Simulation summary

Within r2SCAN, Y6Rh2O [P21/c] is found to have a nearest-neighbour Y–O distance of 2.41 Å and a nearest-neighbour Y–Rh distance of 2.72 Å.
Pt3Bi2 [Ibam] was studied in r2SCAN, where its orbital-resolved DOS at EF for Pt 5d (eV⁻¹ per Pt atom) equals 0.26, its orbital-resolved DOS at EF for Bi 6s (eV⁻¹ per Bi atom) equals 0.034 and its orbital-resolved DOS at EF for Bi 6p (eV⁻¹ per Bi atom) equals 0.29.
Within r2SCAN, YIn2Sn2 [Cmcm] is found to have a closest Sn–Sn contact distance of 3.10 Å, a closest In–In contact distance of 3.11 Å and a nearest-neighbour Y–Sn distance of 3.13 Å.
Within r2SCAN, Li8HgGa2 [R-3m] is found to have an average volume per atom of 16 Å3/atom.
Within r2SCAN, Ba3MoN4 [Pbca] is found to have an average volume per atom of 22 Å3/atom.
Within r2SCAN, Ca3Au2Al9 [Immm] is found to have an energy width ΔE of the hyperbolic window of 0.00 eV and an average imaginary part of the interband relative permittivity (800–2500 nm) of 34.
Li2MnFe(BO3)2 [Cc] was studied in r²SCAN+U shifted to the HSE06 gap, where its n(0) equals 1.74, its ε∞ equals 3.02, its refractive index at 589 nm equals 1.76, its birefringence in the long-wavelength limit equals 0.043, its Δn(589 nm) equals 0.044 and its Abbe number (νd) equals 44.
Within r2SCAN, Y2RuAuC [P4/mmm] is found to have a L* value of 73, a colour parameter a* of 5, a b* value of -4 and a metric chroma C*ab of 6.
SrMnOSe [P21/m] was studied in r2SCAN, where its density of states effective mass for electrons equals 0.35 m₀, its effective density of states in the conduction band at 300 K equals 5.2e+18 cm⁻³, its energy separation to the next conduction band of the same spin equals 0.43 eV, its mh equals 3.6 m₀, its density of states effective mass of holes equals 5.7 m₀ and its effective DOS Nv (T = 300 K) equals 3.4e+20 cm⁻³.
Ca3Pd4Ge4 [Immm] was studied in r2SCAN, where its ratio of absorption cross-section to particle volume for a small sphere suspended in water at wavelengths of 400 to 700 nm equals 28 μm²/μm³ and its ratio of absorption cross-section to particle volume for a small sphere suspended in water at wavelengths of 700 to 1350 nm equals 9.0 μm²/μm³.
Within r2SCAN, Na3Cr3NbS8 [R-3m] is found to have a nearest-neighbour Cr–S distance of 2.42 Å, a nearest-neighbour Nb–S distance of 2.50 Å and a nearest-neighbour Na–S distance of 2.83 Å.
Mg2Ag3Zn [Cmmm] was studied in r2SCAN, where its magnitude of the Zn quadrupole coupling constant equals 3.54 MHz and its highest Zn NQR frequency equals 1.06 MHz.